First-principles data

At the HSE06 level, LaOH [R-3m, no. 166] shows a calculated minimum direct band gap of 4.867 eV.
At the LDA level, Pb3ZrTi2O9 [Pm, no. 6] (uniaxial strain ∥ [001]: +2.4%) shows a calculated minimum direct band gap of 2.301 eV.
At the HSE06 level, AgBC4PN3 [R3m, no. 160] (+2.4% axial strain along [11-20] at fixed cross-section) shows a calculated minimum direct band gap of 5.239 eV, a ΔE vs. the undeformed cell of 1.005 meV atom⁻¹ and a stress along the uniaxial loading direction (positive for tension) of 0.849 GPa.
According to GW (G0W0 from PBE), Cs2PdS2 [Cmc21] has a calculated minimum direct band gap of 2.472 eV.
According to r2SCAN, cubic potassium niobium oxide has a calculated minimum direct band gap of 2.619 eV.
According to HSE06+D3(BJ), C12H12S4 [P21/c, no. 14] has a calculated minimum direct band gap of 2.448 eV and a harmonic average of the effective mass of holes over crystal directions of 0.884 m_e.
According to HSE12, C14H8Se2 [P21/c, no. 14] has a calculated minimum direct band gap of 3.373 eV and a harmonic average of the effective mass of holes over crystal directions of 2.982 m_e.
At the HSE06 level, Cd2SnMgO4 [Imm2] shows a calculated minimum direct band gap of 2.073 eV.
According to rev-vdW-DF2, CH5NSe2 [Pc, no. 7] (4 GPa) has a calculated minimum direct band gap of 0.768 eV.
At the HSE06 level, Sr3GeO [Pnma, no. 62] (uniaxial strain ∥ [010]: -1.2%) (remark: doubtful: the k-mesh, or the interpolation on it, may be too coarse) shows a calculated minimum direct band gap of 0.894 eV.
At the TPSSh level, Pb4SSe2Te [P4mm] (remark: doubtful) shows a calculated minimum direct band gap of 0.735 eV.
According to PBEsol, Mg2CuAlSe4 [I-4, no. 82] (6 GPa) has a calculated minimum direct band gap of 1.846 eV.